Calculated properties

rutile TiO2 with 2 Ga for Ti and 1 O vacancy in 8 formula units, lowest arrangement found, (110) film at -2% biaxial strain, space group Cm, the ideal rutile cell's axes a ≤ b by DFT-LDA (remark: not checked against measurements; for one orientation of the dopants) -> cell parameter a 4.541 Å, unit-cell edge length b 4.541 Å, cell parameter along the c axis 2.887 Å, volume per formula unit 29.70 Å^3, greatest deviation of any interaxial angle from 90° 3.8 deg
gaseous MgCp(NCO)⁺, doublet, cation of: (cyclopentadienyl)(isocyanato)magnesium by ωB97X-D3(BJ) -> center-to-ligand d_min(Mg–C) 2.416 Å, largest Mg–C separation between centre and ligand 2.446 Å, R_Mg–N 1.828 Å, θ(Cp-Mg-N) 178 deg
H₂S(ads) on a-Ta₂O₅, OH site density 4.7 /nm², molecularly adsorbed at 0.79 per nm² by r2SCAN+rVV10 (remark: one small patch, and a learned potential made the glass; the surface is metastable, as it has a lower form) -> net atoms-in-molecules (Bader) charge on the adsorbate 0.08 e, change in vacuum level on adsorption -0.02 eV
InGaZnO₄ (amorphous, low density, 5.53 g/cm³), O atom (bonded to 2 Ga and 1 Zn; 3.17 Å from the defect) at an O vacancy (charge +2; the missing O was bonded to 1 In, 1 Ga and 2 Zn; nearest metals Ga at 2.4 Å, In at 2.5 Å, Zn at 2.5 Å, Zn at 2.8 Å and Ga at 3.2 Å) by r²SCAN (remark: such values missed their lab check; a learned potential made the glass) -> electric quadrupole coupling constant C_Q of the O-17 nucleus 5.18 MHz, EFG tensor asymmetry 0.36
reaction Pt(CH₂CHCH₂)(a) → Pt(CH₂CHCH)(a) + H(a) on PtSi(011), Si termination, b < a < c axis convention by rev-vdW-DF2 (remark: the barrier may be too low, as DFT didn't follow the whole path) -> r(C···H) of the scissile bond in the transition structure 1.65 Å, transition-state imaginary-mode wavenumber with immobile slab atoms, sign dropped 760 cm-1, Bader charge on the adsorbate in the transition state (net) -1.00 e, ΔZPE‡ (forward) -0.14 eV
dissociative electron ionisation of an isolated MoO₂S molecule giving neutral MoO₂, S⁺ and 2 outgoing electrons by B2GP-PLYP-D3(BJ)//ωB97X-D3(BJ) (remark: not checked against measurements) -> minimum energy thermochemically required for the reaction at 0 K 14.74 eV
diamond cubic Si (Fd-3m), interstitial Ta, net spin 1 μB at charge 0 and 0 μB at charge -1 by HSE (remark: such barriers missed their lab check, and real ones can be far lower) -> classical electron-capture energy barrier from the crossing of the configuration-coordinate curves, initial charge 0 0.03 eV, electron capture barrier from Marcus theory (initial charge state 0) 0.02 eV
In-Ga-Zn oxide (amorphous, 4:1:1 metal atomic ratio), O atom (bonded to 3 In and 1 Ga; 2.53 Å from the defect) at interstitial H (charge -1; as a hydroxyl; nearest metals Ga at 2.5 Å, In at 2.6 Å, In at 2.7 Å, Ga at 2.8 Å and In at 3.1 Å) by r²SCAN (remark: such values missed their lab check; a learned potential made the glass; metals trap two of the electrons, and in HSE06 such forms are almost never as stable as charge +1; includes a lasting rearrangement of the glass) -> electric quadrupole coupling constant C_Q of the O-17 nucleus 3.21 MHz, EFG tensor asymmetry 0.41
Al vacancy on Al-terminated L12 Al3Sc(210), ideal bulk truncation, energetically most favorable termination by r2SCAN + transition-state theory with r2SCAN vibrations (remark: this method missed its lab check on pure metals' adatoms; its lowest form is 2 × Al vacancy plus Al adatom; a lower form of the defect may exist; uses lower magnetic states in which it wasn't relaxed; this ideal face wouldn't be stable in equilibrium) -> log10 of the [001]-direction defect diffusion coefficient in cm²/s at 300 °C -7.0
aniline adsorbed on Si0.5Ge0.5(100)-(2×1), with one H on each dimer atom, coverage 0.82 per nm², intact by r2SCAN+rVV10 (remark: one random arrangement of the alloy) -> shortest adsorbate-surface C(ads)···H(surf) contact (non-bonded) 2.62 Å
ScF₃(100) at its fivefold site, reaction Sc* + 3 F* + 2 CH3OH(g) → Sc vacancy + ScF(OCH3)2(g) + 2 HF(g) at a top Sc atom (originally bonded to 5 F), 1.62 nm² slab cell by HSE06-D3(BJ)//r2SCAN+rVV10 (remark: r2SCAN+rVV10 missed its lab check on which materials etch; the vacancy's form may be peculiar to r2SCAN+rVV10) -> energy of the overall reaction per atom removed 6.80 eV
Cu (Fm-3m, No. 225), vacancy-mediated jump of one Sb solute atom into an adjacent vacant Cu site, jump vector (0, 0.5, 0.5) in fractional coordinates, jump length 2.53 Å by r²SCAN (remark: not checked against measurements) -> migration energy Em 0.52 eV
AlIr (Pm-3m, No. 221), freestanding 3.03 nm thick membrane with (111) surface orientation, made, atomic layers: 35, termination: Al on both faces by r²SCAN -> density of states at the Fermi level 0.191 states/(eV atom)
SiCl₂F(a) → SiCl₂(a) + F(a) on the Si-terminated (110) face of Mo₅Si₃ by r2SCAN+rVV10//rev-vdW-DF2 (remark: not checked against measurements) -> reaction energy with each species adsorbed separately 0.01 eV
Cu at the symmetric tilt GB in hcp Ru with boundary plane (11-23) and tilt axis [1-100], on Ru sites, solute coverage 3.63 atoms/nm² by PBEsol + Landauer transport (remark: the same calculation in r2SCAN missed its lab check on pure metals' clean boundaries; may not be converged) -> RA_doped − RA_clean -0.020 fΩ m², AR 0.628 fΩ m², average reflection probability R 52.1 %, conductance per area from the Landauer formula 0.8297 ×10¹⁵ S/m²
In-Ga-Zn oxide (amorphous, 4:2:3 metal atomic ratio), Zn atom (bonded to 4 O; 3.30 Å from the defect) at an O vacancy holding one H (charge -1; as H on metal; the missing O was bonded to 3 In; nearest metals In at 1.4 Å, In at 2.1 Å, In at 2.3 Å, Zn at 2.9 Å and Zn at 3.3 Å) by r²SCAN (remark: not checked against measurements; a learned potential made the glass; it may ionize in a larger cell; metals trap two of the electrons, and in HSE06 such forms are almost never as stable as charge +1; without the cell's charged background, about 0.2 eV higher per unit of positive charge; with the core hole its sign may differ) -> initial-state contribution to the Zn 1s binding energy shift from the average over Zn atoms in the defect-free film 0.25 eV, initial-state chemical shift of the Zn 1s XPS binding energy from the same atom's defect-free value -0.02 eV